Simulation summary

When the Al monomer on monolayer MoTe2 is calculated with transition-state theory on r2SCAN+rVV10 (remark: this method missed its lab check on barriers), the rate per path of hopping in the easiest direction (25 °C) is 2.5e+08 s⁻¹, the rate per path of hopping in the easiest direction (100 °C) is 1.9e+09 s⁻¹, the rate per path of hopping in the easiest direction (250 °C) is 1.8e+10 s⁻¹ and the rate per path of hopping in the easiest direction (400 °C) is 6.6e+10 s⁻¹.
When a Zn atom (bonded to 4 O at 1.93 to 2.07 Å) in amorphous In-Ga-Zn-O (In:Ga:Zn = 3:1:1) (melt-quench model no. 5, without defects) is calculated with LAK on r2SCAN geometries (remark: such values missed their lab check; a learned potential made the glass), the quadrupole coupling C_Q of ⁶⁷Zn is -18.7 MHz.
We ran r2SCAN+rVV10//rev-vdW-DF2 on the reaction Rh(hfac)(CO)2* → Rh(hfac)(CO)* + CO* on Rh(111) precovered with 11.4 Al per nm² (1.57 nm² cell, hfac: hexafluoroacetylacetonate) (remark: the same calculation in rev-vdW-DF2 missed its lab check on clean surfaces' barriers; the surface itself rearranges; it may split as it lands; the layer has a lower arrangement that the search missed; the search may have missed a lower arrangement of the layer; the slab's lower magnetic state isn't used) and found that its activation barrier from the adsorbed reactant is 0.45 eV.
When the band of the antisymmetric stretch of H bonded to Ge and Si (one mode per cell) at the reacting site after the step Ge2H6(g) → Ge2H5* + H* (at the two atoms of one dimer (bare Si and bare Ge)) on clean 2×1-reconstructed Si(001) surface (A_cell = 2.4 nm²) is calculated with rev-vdW-DF2 (remark: the product may have lower forms), the harmonic wavenumber is 1597 cm-1.
We ran PBEsol (partly with r2SCAN force constants) + T-matrix and Boltzmann transport on an Al interstitial (Al(i)) in zinc-blende GaSb in F-43m (N_defect = 1e20 cm^-3, charge state +1, free-carrier scattering omitted) (remark: the same calculation in r2SCAN missed its lab check on dopants that give free carriers; the defect's scattering is probably a little low; from a small supercell, whose images affect the defect strongly; the host's gap nearly or wholly closes in this functional) and found that its reduction of the lattice thermal conductivity at 300 K is 39 % and its added thermal resistivity at 300 K is 21 m K/kW.
We ran RPBE//rev-vdW-DF2 on the formation of Al(CH3)Cl* and CH3* from Al(CH3)2Cl* on the Al-terminated (110) face of Al3Ti precoated with aluminum at 17.1 at./nm² (lateral cell area: 1.4 nm²) (remark: the barrier may be too high, as the path starts above the reactants' lowest state) and found that its activation barrier from the adsorbed reactant is 0.39 eV and its energy of the transition state relative to the gas-phase reactant is 0.19 eV.
When Zr adatom on a freestanding 2H-MoSe2 monolayer is calculated with r2SCAN+rVV10 + SOC (remark: the same atoms are lower as another defect; such values missed their lab check), the transition level above valence band (+1/0) is 0.82 eV, the transition level below conduction band (+1/0) is 0.64 eV, the transition level relative to the vacuum level (+1/0) is -4.66 eV, the transition level above valence band (0/-1) is 1.67 eV, the transition level below conduction band (0/-1) is -0.21 eV and the transition level relative to the vacuum level (0/-1) is -3.81 eV.
When the etch step (*N)2GeF2 + HF(g) + H2O(g) → (*N)GeF3···*NH + H2O(g) (HF adding across the Ge-N back bond, with H2O as the proton's relay; once the site has reacted with 1 HF; Ge in place of the reacting Si atom; the site also has a dative bond to *NH2) on β-Si3N4(0001) with 6.0 NH2 and 6.0 NH per nm² (1.50 nm² cell) is calculated with rev-vdW-DF2//r2SCAN+rVV10 (remark: not checked against measurements), the co-adsorption energy of both molecules before reaction (negative if bound) is -1.50 eV.
When a K interstitial (K(i)) in Al7N8Sc in Cm (ordered alloy) is calculated with r2SCAN meta-GGA (remark: this charge state isn't settled), the distance from the K atom to its nearest neighbour, N (charge +1) is 2.19 Å, the distance from the K atom to its nearest neighbour, N (charge 0) is 2.22 Å and the distance from the K atom to its nearest neighbour, N (charge -1) is 2.33 Å.
We ran harmonic transition-state theory on RPBE//rev-vdW-DF2 on CHC* dissociation into CH* and C* on the Si/Ti-terminated Ti5Si3(0001) surface (remark: the program warned about an electronic state; an adsorbed atom has sunk below the surface) and found that its log10 of the backward rate constant in s⁻¹ (300 °C, per site at unit coverages) is -20.7.
When Co diffusion by exchange with a vacancy in Pd2Si in P-62m (substituting for Pd, as a complex with a vacant Pd site) is calculated with optB86b-vdW on r2SCAN geometries (remark: the same calculation in r2SCAN missed its lab check; a lower path may be missing), the activation energy of diffusion at a fixed vacancy concentration is 1.52 eV.
We ran r2SCAN+rVV10 on one H2 molecule in a-As2Se3 (at rest in the lowest-energy site of one cell, centered 3.09 Å from the nearest atom of the pristine glass, shortest contact H–Se 2.98 Å) (remark: a learned potential made the glass) and found that its Bader charge of the molecule is -0.03 e, its bond length in the molecule is 0.750 Å, its largest displacement of an atom of the glass is 0.32 Å and its strain energy of the glass is 0.02 eV.
We ran r2SCAN + harmonic transition-state theory on diffusion of interstitial S in AlSc in Pm-3m (exposed to H2S and H2 at 1 bar each, extrapolated from infinite dilution, ignoring compound formation) (remark: not checked against measurements; the whole cell distorts at a saddle, so it may depend much on the cell's size; beyond the dilute limit, so only a formal value) and found that its log10 of the permeability in atoms/(m s) (100 °C) is 8.5, its log10 of the permeability in atoms/(m s) (400 °C) is 13.7 and its log10 of the permeability in atoms/(m s) (800 °C) is 16.2.
We ran HSE06 hybrid DFT on Si on C's site near the interface of SiO2 on 4H-SiC(1-100) (0.7 Å into the 4H-SiC from interface 1, at a site bonded to 4 Si) (remark: one site in one model; one charge is only metastable; includes a wider rearrangement of the stack; this method missed its lab check) and found that its vertical level above valence band of 4H-SiC (charge +4 to +3) is 0.41 eV, its relaxation energy after the vertical transition (charge +4 to +3) is 0.79 eV and its mass-weighted displacement ΔQ between the charge states (+4/+3) is 2.3 amu^½ Å.
When Ir(acac)(CO)2(ads) → Ir(acac)(CO)(ads) + CO(ads) on Ir(211) at a precoverage of 2.2 B nm⁻² (1.82 nm² cell, acac: acetylacetonate) is calculated with harmonic transition-state theory on rev-vdW-DF2 (remark: this method missed its lab check on clean surfaces' barriers; may be too fast, as any rise to the separated fragments isn't counted), the log10 of the forward rate constant in s⁻¹ (200 °C) is 10.7, the log10 of the forward rate constant in s⁻¹ (300 °C) is 11.1, the log10 of the forward rate constant in s⁻¹ (400 °C) is 11.3 and the log10 of the reaction probability per collision from the gas (300 °C) is 0.0.
We ran r2SCAN+rVV10 on a single Mo adatom on Al(111) with Ag in a quarter of its top layer (remark: functionals disagree on its spin; the added element's arrangement is assumed) and found that its distance to the nearest Al atom (at the easiest hop's saddle) is 2.57 Å, its height above the clean surface's outermost atom (at the easiest hop's saddle) is 1.96 Å and its magnitude of its Hirshfeld spin moment (at the easiest hop's saddle) is 3.87 μB.